DFT results

monoclinic ordered PtS₀.₅Se₁.₅ (#6), Pm-ordered, unlike-pair fraction 33% by SevenNet-l3i5 (machine-learned potential) (remark: doubtful: it includes the strain energy of another functional's geometry) -> ΔEf -0.36 eV/atom
tetragonal LiAg₃Cl₂Br₂ (#99) by PET-OMAD-S (machine-learned potential) (remark: without LO-TO splitting) -> highest-frequency Γ mode without LO–TO splitting 276 cm-1